Formula & Case & Method & Remark & Result \\
\hline
H-saturated 4H-SiC(0001) & reaction SiH4(g) + H* → SiH3* + H2(g) (exchange with a surface group; the molecule's Si atom gives one of its own H atoms to the leaving group, and takes the surface's) at a surface Si atom, lateral cell area of 0.98 nm² & rev-vdW-DF2//r²SCAN+rVV10 & not checked against measurements; the path's product lies well above the lowest & energy barrier of the reverse surface reaction, from adsorbed products 0.47 eV \\
gaseous Hf(SH)2 & name: bis(sulfanyl)hafnium & G0W0@ωB97X-D3(BJ)//ωB97X-D3(BJ) & not checked against measurements & binding energy of occupied level 7 counted down from the HOMO, degenerate levels counted once 21.9 eV; binding energy of occupied level 8 counted down from the HOMO, degenerate levels counted once 22.4 eV \\